DFT results

interstitial H near the interface of SiO2 on the polar faces of Al0.25Ga0.75N, 3.4 Å into the Al0.25Ga0.75N from interface 1, the metal face, (0001), of Al0.25Ga0.75N against SiO2, bonded to 1 N at charge +1, bonded to 2 Al + 1 Ga at charge -1, Fermi level at the VBM of Al0.25Ga0.75N, against H2 molecules by DFT-r2SCAN (remark: one site in one model; the H stays a proton, with its electrons on the stack's own atoms; not checked against measurements) → formation energy (charge 0) 2.56 eV
gallium substituting for aluminum near the interface of amorphous Al2O3 on amorphous InGaZn4O7, 1.8 Å into the amorphous Al2O3 from interface 2, at a site bonded to 5 O, Fermi level at the VBM of amorphous InGaZn4O7, against α-Ga and fcc Al by DFT-HSE06 (remark: one site in one model; a hybrid's energy for a metal is a doubtful reference; not checked against measurements) → formation energy (charge 0) 2.94 eV
CH3CNHCH3 adsorbed on Co/Si-terminated CoSi2(110) by optB88-vdW//rev-vdW-DF2 (remark: the same calculation in rev-vdW-DF2 missed its lab check) → formation energy (against CH4(g), NH3(g) and H2(g)) 2.17 eV
oxygen interstitial close to the amorphous HfO2/amorphous In3GaZn2O8 interface, 1.4 Å into the amorphous HfO2 from interface 2, bonded to 2 Hf + 1 O at charge 0, bonded to 2 Hf + 1 Zn at charge -2, Fermi level at the VBM of amorphous In3GaZn2O8, against O2 molecules by DFT-r2SCAN (remark: one site in one model; the defect moves or rebonds away from this site; not converged with the cell's size; not checked against measurements) → formation energy (charge -1) 2.04 eV, formation energy (charge -2) 2.46 eV